Compound & Space group & Functional & Aggregate shear-wave velocity V$_{S}$ [km/s] & Elastic-constant Debye temperature T$_{D}$ [K] \\
\hline
CoNi$_{3}$HfZrSi$_{4}$ & P2, #3 & MACE-MPA-0 (machine-learned potential) & 3.351 & 465.2 \\
YScInN3 & Pmmm & MACE-MPA-0 (machine-learned potential) & 4.360 & 609.8 \\
SrCaAu$_{4}$O$_{8}$ & I-4, #82 & PBEsol & 2.245 & 315.4 \\
Zn2CdHg3S3Te3 & Cm & PET-OMat-S (machine-learned potential) & 1.660 & 179.7 \\
CsRbGeF6 & F-43m & PBE & 1.286 & 157.6 \\
Ga$_{4}$ScAlN$_{6}$ & Cm, #8 & r²SCAN+D3(BJ) & 4.186 & 614.9 \\
NdMn$_{6}$SiGe$_{5}$ & P-6m2, #187 & MACE-MPA-0 (machine-learned potential) & 3.245 & 435.2 \\
Zn$_{2}$Ge$_{2}$AsP$_{3}$ & C2, #5 & PET-OMat-S (machine-learned potential) & 3.260 & 388.4 \\
In2Al3As5 & Imm2 & MACE-MPA-0 (machine-learned potential) & 2.490 & 281.6 \\
Ta$_{2}$Nb$_{2}$P$_{3}$N & C2, #5 & PET-MAD-S 1.6 (machine-learned potential) & 3.729 & 503.1 \\
Ta$_{2}$W$_{2}$C$_{3}$N & Fmm2, #42 & PET-MAD-S 1.6 (machine-learned potential) & 3.493 & 520.6 \\
W$_{3}$SiC$_{4}$ & P-43m, #215 & PET-OMat-S (machine-learned potential) & 2.070 & 301.5 \\
In2AlGaS6 & R3 & r2SCAN & 2.742 & 338.2 \\
Cd$_{2}$Zn$_{2}$Te$_{3}$Se & Fmm2, #42 & MACE-MPA-0+D3(BJ) (machine-learned potential) & 1.668 & 179.6 \\
BaCaPb2Ti4O12 & Amm2 & SevenNet-0 (machine-learned potential) & 2.618 & 359.0 \\
NbMoB$_{4}$ & Immm, #71 & PET-OMAD-S (machine-learned potential) & 4.954 & 789.9 \\